DFT (r2SCAN) run on Mn2Co3Ge [P-3m1], (10-14) surface finished: surface energy per unit area = 2.18 J/m^2
r2SCAN+rVV10 run on FNa3Te [Pm-3m, No. 221] finished: K0 = 35 GPa
DFT (r2SCAN) run on Ac3N6V2 [I4/mmm, No. 139] finished: volume = 15.0 Å3/atom
DD-r2SCANH with spin-orbit coupling run on Ba3Li4N6Si2 [C2/m, No. 12] finished: bandgap difference (lowest direct − fundamental, DD-r2SCANH) = 0.06 eV
r2SCAN+rVV10 run on BeTe4Zn3 [P3m1, No. 156] finished: theoretical density = 5.56 g/cc, formation energy ΔEcp relative to the most competing phases = 27 meV atom⁻¹, E_coh = 2.86 eV per atom
r2SCAN+U run on Ca2MnMoO6 [P2_1/c, No. 14] finished: calculated Eg^dir = 1.32 eV
DFT-PBEsol run on CeN4NaZr2 [R-3m, No. 166] finished: K0 = 133 GPa
DFT (r2SCAN) run on MnFe6Co [P4/mmm], (110) surface finished: surface energy per unit area = 2.39 J/m^2